Within r2SCAN, Co7Ge3 (space group C2/m) is found to have a C46 of -19.0 GPa.

La3PtSi3 (space group Imm2) was studied in r2SCAN, where its C44 equals 29.1 GPa, its C55 equals 25.0 GPa and its C66 equals 47.1 GPa.

Within r2SCAN, Sc4AsP2Se (space group P2/m) is found to have a C46 of 16.9 GPa.

Sc8PtAg2 (space group C2/m) was studied in r2SCAN, where its C46 equals 0.2 GPa.

La3Rh4In2 (space group C2/m) was studied in r2SCAN (remark: elastically unstable), where its C44 equals -1.9 GPa, its C55 equals 31.0 GPa, its C66 equals 10.2 GPa, its C15 equals -1.4 GPa, its C25 equals -6.4 GPa and its C35 equals 16.7 GPa.

Within r2SCAN, InNb6Te3Se5 (space group P-6) is found to have a C11 of 124 GPa, a C12 of 46.9 GPa, a C13 of 52.6 GPa, a C33 of 171 GPa and a C44 of 57.1 GPa.

Ca3Zn3Ga2 (space group Cmcm) was studied in r2SCAN, where its C44 equals 27.2 GPa, its C55 equals 37.2 GPa and its C66 equals 28.4 GPa.

Y2RhGeSi (space group C2/m) was studied in r2SCAN, where its C44 equals 73.3 GPa, its C55 equals 60.3 GPa, its C66 equals 82.3 GPa, its C15 equals -6.3 GPa, its C25 equals -0.2 GPa and its C35 equals 4.2 GPa.